First-principles data

formula & space group & case & theory & remark & result \\
\hline
orthorhombic SbB$_5$P$_6$ & #38 & at the lattice parameters of AlB$_5$P$_6$ & GFN1-xTB (tight binding) & - & near-Fermi-level density of states (DOS, window half-width ≈ 0.4 eV) 0.307 states/eV per atom \\
trigonal Ag$_9$In$_2$Sn & #164 & - & LDA (VWN) & - & near-Fermi-level density of states (DOS, window half-width ≈ 0.4 eV) 0.301 states/eV per atom \\
trigonal W$_2$MoReS$_8$ & #156 & (11-20) in-plane biaxial strain of +1.6% & PBE+D3(BJ) & - & near-Fermi-level density of states (DOS, window half-width ≈ 0.4 eV) 0.256 states/eV per atom; energy relative to the unstrained structure 3.353 meV per atom; ⟨σ$_∥$⟩ (tension positive) 2.014 GPa \\
trigonal ordered NbW$_{0.5}$Mo$_{0.5}$S$_4$ & #156 & (0001) in-plane biaxial strain of +3% & DFT (r2SCAN) & doubtful & near-Fermi-level density of states (DOS, window half-width ≈ 0.4 eV) 0.357 states/eV per atom \\